Simulation summary

formula; space group; functional; result
Al2SnO5; Cmcm, no. 63; DFT (r2SCAN); average electron effective mass 0.42 m0
CaGaAlS4; Cmcm, no. 63; DFT (r2SCAN); "magnitude of C_Q(Ga) 13.2 MHz; position of the highest-frequency peak in the gallium NQR spectrum 7.37 MHz; Al-site V_zz 0.97 ×10²¹ V/m²; asymmetry parameter η of the Al EFG tensor 0.60; magnitude of C_Q(Al) 3.43 MHz; position of the highest-frequency peak in the aluminum NQR spectrum 0.969 MHz"
HfPd4Zn2Ga; P4/mmm; DFT (r2SCAN); "small-sphere absorption in water over the 400–700 nm range 17 μm²/μm³; small-sphere absorption in water over the 700–1350 nm range 7.4 μm²/μm³"
CsMg2Hg2As3; P-4m2; r2SCAN+rVV10 shifted to the HSE06 gap; "static refractive index n(0) 3.32; ε_∞ 11.0; refractive index at a wavelength of 589 nm 3.55; birefringence in the long-wavelength limit 0.097; birefringence at a wavelength of 589 nm 0.224; threshold energy for direct absorption of 1 per micrometer 0.93 eV"
Sr2Cu(AsO4)2; C2/m; r2SCAN+U; "average partial charge on strontium by Bader partitioning 1.69 e; average partial charge on copper by Bader partitioning 1.24 e; average partial charge on arsenic by Bader partitioning 2.78 e; average partial charge on oxygen by Bader partitioning -1.27 e"
Sr(AsF3)(AsF6)2; P212121; r2SCAN shifted to the HSE06 gap; "a-axis refractive index at 589 nm 1.41; refractive index n along [010] at λ = 589 nm 1.41; refractive index n in the crystallographic c direction at λ = 589 nm 1.40"
RbPuCl5; C2/c, no. 15; r2SCAN+U; site-resolved magnetic moment (Pu) 3.84 μB
BaCa2MgPt; P4/mmm; DFT (r2SCAN); "real permittivity ε′ at 633 nm -5.0; imaginary part of the relative permittivity at 633 nm 11"
Hf3Cu4Sn2; P-62m, no. 189; DFT (r2SCAN); resistivity–mean free path product along the worst axis 43.9 ×10⁻¹⁶ Ω m²
Pb2Cm2O7; Fd-3m, no. 227; DFT (r2SCAN); total magnetic moment 0.00 μB per formula unit
CsNbSeS2; P-1, no. 2; hybrid DFT (HSE06); magnitude of the largest Nb magnetic moment within atomic spheres 0.52 μB
Ba2PoF2; I4/mmm, no. 139; r2SCAN+rVV10 shifted to the HSE06 gap; "index of refraction at 589 nm for light polarized perpendicular to the c-axis 2.36; refractive index n in the crystallographic c direction at λ = 589 nm 2.19"
ScZr3Fe8; R3m; DFT (r2SCAN); E_f -0.21 eV atom⁻¹
Rb2AmCl6; I4/m, no. 87; r2SCAN+rVV10; E_f -2.16 eV atom⁻¹
Mg2WRh5B2; P4/mbm, no. 127; DFT (r2SCAN); "average partial charge on magnesium by Bader partitioning 1.64 e; average partial charge on tungsten by Bader partitioning 0.74 e; average partial charge on rhodium by Bader partitioning -0.79 e; average partial charge on boron by Bader partitioning -0.04 e"
Lu5In3; P63/mcm, no. 193; DFT (r2SCAN); resistivity–mean free path product along the worst axis 27.6 ×10⁻¹⁶ Ω m²
CaIrO3; Cmcm, no. 63; hybrid DFT (HSE06); "magnitude of the largest Ir magnetic moment within atomic spheres 0.49 μB; magnitude of the largest O magnetic moment within atomic spheres 0.14 μB"
MgAl; P4/mmm, no. 123; DFT (r2SCAN); partial DOS of Al 3p states at E_F per eV and Al atom 0.43
Au6Ga; R-3, no. 148; DFT (r2SCAN); D(E_F) with spin-orbit interaction 0.30 per eV per atom
BaScTe3; C2/m; r2SCAN+rVV10 shifted to the HSE06 gap; "refractive index at 589 nm at 36° to the c axis 3.19; refractive index n along [010] at λ = 589 nm 3.57; refractive index at 589 nm in a direction 52° from the a axis 4.42"
MgIr4B3; Pmmm, no. 47; DFT (r2SCAN); "Im ε_inter at ħω = 0.5 eV 35; Im ε_inter at ħω = 0.75 eV 15; Im ε_inter at ħω = 1 eV 14; Im ε_inter at ħω = 1.25 eV 17; Im ε_inter at ħω = 1.5 eV 15; Im ε_inter at ħω = 2 eV 12"
Sc6RhIn3; P21/m; DFT (r2SCAN); volume 21.6 Å³/atom
MgTaN2; P4/mmm; DFT (r2SCAN); "average partial charge on magnesium by Bader partitioning 1.72 e; average partial charge on tantalum by Bader partitioning 2.28 e; average partial charge on nitrogen by Bader partitioning -2.00 e"
Sc4FeRu3; I4/mmm; DFT (r2SCAN); "partial DOS of Sc 3d states at E_F per eV and Sc atom 0.38; partial DOS of Fe 3d states at E_F per eV and Fe atom 0.47; partial DOS of Ru 4d states at E_F per eV and Ru atom 0.29"
Mg4PtAu2; R-3m, no. 166; DFT (r2SCAN); "partial DOS of Pt 5d states at E_F per eV and Pt atom 0.11; partial DOS of Au 5d states at E_F per eV and Au atom 0.030"
Na3BP2; P21/c, no. 14; r2SCAN shifted to the HSE06 gap; "refractive index at 589 nm at 5° to the c axis 2.10; refractive index n along [010] at λ = 589 nm 2.52; refractive index at 589 nm for light polarized almost perpendicular to the bc plane 2.89"
CoWO3F2; Cmcm, no. 63; r2SCAN+U; "mean Co Bader volume 9.8 Å³; mean W Bader volume 9.0 Å³; mean O Bader volume 14.9 Å³; mean F Bader volume 12.7 Å³"
LaCu2Sn2; P4/nmm, no. 129; DFT (r2SCAN); "small-sphere absorption in water over the 400–700 nm range 16 μm²/μm³; small-sphere absorption in water over the 700–1350 nm range 7.0 μm²/μm³"
HoMn4Al8; I4/mmm; DFT (r2SCAN); "mean Ho Bader volume 16.3 Å³; mean Mn Bader volume 18.5 Å³; mean Al Bader volume 13.7 Å³"
InZr4Te8; R-3m, no. 166; r2SCAN+rVV10; "wavelength of the reflectance dip 480 nm; reflectance R(λ_dip) 26 %"
KCe2Se4; Imma; r2SCAN+rVV10; "K-site V_zz 0.54 ×10²¹ V/m²; asymmetry parameter η of the K EFG tensor 0.19; magnitude of C_Q(K) 0.790 MHz; position of the highest-frequency peak in the potassium NQR spectrum 0.397 MHz"
Ag6Zn6Sn; Immm; DFT (r2SCAN); "real permittivity ε′ at 633 nm -25; imaginary part of the relative permittivity at 633 nm 31"